Q: What does HSE give for zircon lutetium orthovanadate?
A: The static dielectric constant is 11.8.

Task: estimate the ensemble Monte Carlo (on r²SCAN's valleys corrected by HSE06) result for CuPt-type In0.5Ga0.5P.
Answer: mean velocity of electrons over their first 50 nm at 100 kV/cm 4.13 10⁷ cm/s and drift velocity of electrons at 100 kV/cm 1.11 10⁷ cm/s

Task: estimate the r²SCAN+rVV10 result for Sr4Nb5O15 (C2/m).
Answer: bulk modulus 200 GPa

Task: estimate the r²SCAN result for the (110) surface of MgSn (P4/mmm).
Answer: work function 3.91 eV

Q: What does r²SCAN give for the (122) surface of Li3Au13 (Amm2)?
A: The surface energy is 0.93 J/m².

Q: What does r²SCAN give for stannite Ag2CdGeSe4?
A: The formation energy is -0.37 eV per atom.

Task: estimate the r²SCAN+U result for Na4NiO4 (P-1).
Answer: volume 12.9 Å³ per atom

Task: estimate the r²SCAN result for the (10-10) surface of YCo5 (P6/mmm).
Answer: surface energy 1.88 J/m²

Task: estimate the Boltzmann equation in r²SCAN+U, with O's mass set to 52 result for spinel magnesium chromite (temperature: 300, mass of: O, mass: 52.0) (remark: without scattering by spins).
Answer: mean lattice thermal conductivity at 300 K by the Boltzmann equation in r2SCAN+U, with one element's mass changed 39.72 W/(m K), lattice thermal conductivity in its best direction at 300 K by the Boltzmann equation in r2SCAN+U, with one element's mass changed 39.72 W/(m K), lattice thermal conductivity in its worst direction at 300 K by the Boltzmann equation in r2SCAN+U, with one element's mass changed 39.72 W/(m K), ratio of the best direction's lattice thermal conductivity to the worst's at 300 K by the Boltzmann equation in r2SCAN+U, with one element's mass changed 1.00, mean lattice thermal conductivity with one isotope of each element at 300 K by the Boltzmann equation in r2SCAN+U, with one element's mass changed 40.32 W/(m K) and lattice thermal conductivity along a at 300 K by the Boltzmann equation in r2SCAN+U, with one element's mass changed 39.72 W/(m K)

Q: What does r²SCAN+U with the gap of HSE06, with independent particles give for rhombohedral gadolinium chromium borate?
A: The film's extinction coefficient k at 193 nm is 0.22 and the film's refractive index n at 193 nm is 2.27.

Q: What does HSE give for LuMoO4 (P2/c)?
A: The volume is 11.7 Å³ per atom.

Q: What does Meep, on r²SCAN give for alpha-Sr2VO4 (I4/mmm)?
A: The wire-grid extinction ratio at 365 nm is 6.2 dB and the wire-grid transmittance at 365 nm is 83 %.

Task: estimate the r²SCAN result for Sn5SbTe4 (I4/mmm).
Answer: width of the hyperbolic range of photon energy 0.00 eV, chroma C* 4, lightness L* 88, redness a* 4, yellowness b* -1 and least plasma energy over polarisations 2.39 eV

Task: estimate the HSE06, on the structure from r²SCAN+U result for Al4V2O9 (P-3c1).
Answer: electronic permittivity in HSE06 3.73

Task: estimate the r²SCAN result for SrRh2 (Fd-3m).
Answer: formation energy -0.28 eV per atom

Task: estimate the PBE0 result for MgTe2O5 (Pbcn).
Answer: net magnetic moment 0.00 μB per atom

Q: What does r²SCAN give for the (331) surface of TaMnCo4 (F-43m)?
A: The surface energy is 2.77 J/m².

Task: estimate the r²SCAN result for Gd3GaO (Pm-3m) (remark: without scattering by electrons or spins; metallic, and in good metals electrons carry most of the heat; the lattice part leaves out scattering by electrons, so may be too high).
Answer: lattice thermal conductivity along a at 300 K by the Boltzmann equation in r2SCAN 4.01 W/(m K), lattice thermal conductivity along b at 300 K by the Boltzmann equation in r2SCAN 4.01 W/(m K), lattice thermal conductivity along c at 300 K by the Boltzmann equation in r2SCAN 4.01 W/(m K), mean lattice thermal conductivity with one isotope of each element at 300 K by the Boltzmann equation in r2SCAN 4.06 W/(m K) and lattice thermal conductivity in its best direction at 300 K by the Boltzmann equation in r2SCAN 4.01 W/(m K)

Task: estimate the r²SCAN+U result for alpha-magnesium orthogermanate.
Answer: formation energy -2.63 eV per atom

Task: estimate the r²SCAN+rVV10 result for Al2(CN2)3 (R-3c).
Answer: volume 10.5 Å³ per atom

Task: estimate the r²SCAN result for MnRhZn6 (Fm-3m).
Answer: density 8.41 g/cm³ and cohesive energy 2.40 eV/atom

Q: What does r²SCAN+U give for Sr2TaVO6 (I4/m)?
A: The volume is 12.4 Å³ per atom.

Q: What does TASK give for hexagonal barium titanate?
A: The theoretical excess of the least direct gap over the band gap in TASK is 0.00 eV.

Q: What does HSE give for Ca6SeS5 (C2/m)?
A: The lattice thermal conductivity along a at 300 K by the Boltzmann equation in HSE06 is 9.59 W/(m K), the lattice thermal conductivity along b at 300 K by the Boltzmann equation in HSE06 is 9.25 W/(m K), the lattice thermal conductivity along c at 300 K by the Boltzmann equation in HSE06 is 9.85 W/(m K), the free path beyond which half of the heat is carried at 300 K by the Boltzmann equation in HSE06 is 45.0 nm, the mean lattice thermal conductivity with one isotope of each element at 300 K by the Boltzmann equation in HSE06 is 9.81 W/(m K) and the share of the heat-carrying phonons' scattering that is by four-phonon collisions at 300 K by the Boltzmann equation in HSE06 is 10.0 %.